Calculations on Si2Cl6 adsorbed on Si(100)-(2×1), with one F on each dimer atom (coverage 0.85 per nm², intact) with r2SCAN+rVV10 yield a net Bader charge on the adsorbate of 0.06 e and a vacuum level shift on adsorption of -0.12 eV.
Calculations on Si₂H₆ adsorbed on (CH₃)₃CN-precovered Mo(110) with 2.9 (CH₃)₃CN per nm² (1.75 nm² surface supercell) with rev-vdW-DF2 (remark: it may split as it lands) yield a net Bader charge on the adsorbate of 0.00 e, a work function change on adsorption of 0.09 eV and a highest harmonic wavenumber of the adsorbate of 2161 cm-1.
Calculations on the Ta(NH₃)F₃ adsorbate on an ε-TaN(10-11) slab with N termination with rev-vdW-DF2 yield a net Bader charge on the adsorbate of 0.19 e, a work function change on adsorption (one adsorbate per 1.12 nm²) of -0.25 eV and a highest harmonic wavenumber of the adsorbate of 3439 cm-1.
Calculations on NH₃ adsorbed on CH₂CHCH₂-precovered Rh(111) with 3.0 CH₂CHCH₂ per nm² (1.01 nm² surface supercell) with rev-vdW-DF2 yield a net Bader charge on the adsorbate of 0.18 e, a work function change on adsorption of -0.41 eV and a highest harmonic wavenumber of the adsorbate of 3456 cm-1.
With r2SCAN+rVV10, we obtain for atomic F adsorbed on α-quartz SiO2(0001) with 9.7 geminal silanols per nm² (θ = 0.70 nm⁻²) (remark: a bond of the surface opens) a net Bader charge on the adsorbate of -0.87 e, a vacuum level shift on adsorption of -0.01 eV and a magnitude of the adsorbate's Hirshfeld spin moment of 0.00 μB.
Calculations on 1,4-di-tert-butyl-1,4-diazabutadiene adsorbed on hydroxylated α-Al2O3(0001), with 15.3 bridging OH per nm² (intact molecule, surface coverage 0.73 nm^-2) with r2SCAN+rVV10 yield a net Bader charge on the adsorbate of 0.01 e and a vacuum level shift on adsorption of 0.05 eV.
Calculations on AlMe2(OiPr) adsorbed on Ru(0001), with a quarter layer of O in hcp hollows (2×2) (intact molecule, surface coverage 0.99 nm^-2) with r2SCAN+rVV10 yield a net Bader charge on the adsorbate of 0.18 e and a work function change on adsorption of -0.33 eV.
Calculations on trisilylamine adsorbed on hydroxylated anatase TiO2(001), with 4.7 terminal OH per nm² (coverage 0.78 per nm², intact) with r2SCAN+rVV10 (remark: the real surface's reconstruction is left out) yield a net Bader charge on the adsorbate of 0.28 e and a vacuum level shift on adsorption of -0.25 eV.
Calculations on adsorbed CHNH₂ on Ir(111) with rev-vdW-DF2 yield a net Bader charge on the adsorbate of -0.08 e, a work function change on adsorption (one adsorbate per 1.03 nm²) of -0.93 eV and a highest harmonic wavenumber of the adsorbate of 3377 cm-1.
Calculations on CH₃NC(CH₃)NCH on the Ru/Si-terminated CsCl-type RuSi(110) surface with rev-vdW-DF2 yield a net Bader charge on the adsorbate of -0.89 e, a work function change on adsorption (one adsorbate per 0.97 nm²) of -1.38 eV and a highest harmonic wavenumber of the adsorbate of 3052 cm-1.
Calculations on cyclo[CH(SiH)CHCHCHCH] adsorbed on silicon-terminated C54-TiSi₂(111) with rev-vdW-DF2 yield a net Bader charge on the adsorbate of -0.09 e, a work function change on adsorption (one adsorbate per 1.36 nm²) of -0.35 eV and a highest harmonic wavenumber of the adsorbate of 3134 cm-1.
With rev-vdW-DF2, we obtain for MoO₂(HBr)(NH₂)* on the Mo/N-terminated β-Mo₂N(001) surface (remark: some starts fell apart, so it may be short-lived) a net Bader charge on the adsorbate of -1.14 e, a work function change on adsorption (one adsorbate per 1.08 nm²) of -0.30 eV and a highest harmonic wavenumber of the adsorbate of 3444 cm-1.
Calculations on adsorbed CCHC(CHC)CHC on Co(0001) with rev-vdW-DF2 yield a net Bader charge on the adsorbate of -1.63 e, a work function change on adsorption (one adsorbate per 0.85 nm²) of -0.54 eV and a highest harmonic wavenumber of the adsorbate of 3037 cm-1.
With r2SCAN+rVV10, we obtain for C2H4 adsorbed on β-Si3N4(0001) with 6.0 NH2 and 6.0 NH per nm² (coverage 0.67 per nm², intact) a net Bader charge on the adsorbate of -0.01 e and a vacuum level shift on adsorption of 0.02 eV.
Calculations on CH₃O on the Al/Rh-terminated (110) surface of RhAl with rev-vdW-DF2 yield a net Bader charge on the adsorbate of -0.84 e, a work function change on adsorption (one adsorbate per 1.01 nm²) of -0.62 eV and a highest harmonic wavenumber of the adsorbate of 3031 cm-1.
With rev-vdW-DF2, we obtain for CH₂ on the Co/Si-terminated (100) surface of CoSi a net Bader charge on the adsorbate of -0.88 e, a work function change on adsorption (one adsorbate per 1.17 nm²) of 0.00 eV and a highest harmonic wavenumber of the adsorbate of 3044 cm-1.
With rev-vdW-DF2, we obtain for Ti(CH3CH(CH3)OH)(CH3CH(CH3)O)(NH2) adsorbed on N/Ti-terminated TiN(100) a net Bader charge on the adsorbate of 0.05 e, a work function change on adsorption (one adsorbate per 1.34 nm²) of -0.81 eV and a highest harmonic wavenumber of the adsorbate of 3604 cm-1.
Calculations on butanal adsorbed on hydroxylated monoclinic HfO2(-111), with 2.3 terminal OH and 2.3 bridging OH per nm² (intact molecule, surface coverage 0.76 nm^-2) with r2SCAN+rVV10 (remark: a bond of the surface opens) yield a net Bader charge on the adsorbate of -0.13 e and a vacuum level shift on adsorption of -0.04 eV.
With r2SCAN+rVV10, we obtain for Sn(NMe2)4 adsorbed on bare AlN(10-10) (intact molecule, surface coverage 0.59 nm^-2) (remark: at best metastable, as a reacted form is lower in r2SCAN+rVV10) a net Bader charge on the adsorbate of -0.42 e and a vacuum level shift on adsorption of -0.54 eV.
Calculations on SiClOC(CH₃)(CHC(CH₃)(O)) adsorbed at the Si-terminated (111) face of CoSi₂ with rev-vdW-DF2 yield a net Bader charge on the adsorbate of -1.17 e, a work function change on adsorption (one adsorbate per 1.12 nm²) of -0.41 eV and a highest harmonic wavenumber of the adsorbate of 3037 cm-1.